Computed values

We ran r²SCAN on IrO2 (P42/mnm) (uniaxial [001] strain of -1.5%) and found that its unit-cell edge length a is 4.511 Å, its c lattice constant is 3.114 Å, its density ρ is 11.75 g cm⁻³, its average nearest-neighbor distance ⟨d_NN⟩ is 1.958 Å, its distance from iridium to the closest atom in its first coordination shell is 1.958 Å and its maximum first-shell bond length around iridium is 1.985 Å. In experiments on unstrained IrO2 (rutile, P42/mnm), a = 4.49, c = 3.14 Å. In experiments on unstrained IrO2 (tetragonal, P42/mnm), the density is 11.66 g/cm³.
We ran r²SCAN on Ga2Cu2ScY (P-3m1) and found that its unit-cell edge length a is 4.258 Å, its c lattice constant is 6.790 Å, its density ρ is 6.235 g cm⁻³, its average nearest-neighbor distance ⟨d_NN⟩ is 2.632 Å, its distance from gallium to the closest atom in its first coordination shell is 2.459 Å and its maximum first-shell bond length around gallium is 2.459 Å.